First-principles data

With r2SCAN, we obtain for Ba$_3$CuPu$_2$O$_9$ in No. 12 a distance to the next valence band of its spin of 0.09 eV. Calculations on Mg$_2$SnNb$_2$O$_8$ in No. 15 with r2SCAN shifted to the HSE06 gap yield a refractive index at 589 nm (along b) of 2.23, a refractive index at 589 nm (at 14° from c) of 2.28 and a refractive index at 589 nm (at 16° from a) of 2.39. With r2SCAN, we obtain for Sc$_4$C$_2$Sb in No. 63 a states at Fermi level with spin-orbit coupling of 0.32 per eV per atom. With HSE06, we obtain for C2H8N10O4 in P21/c a calculated band gap of 4.77 eV.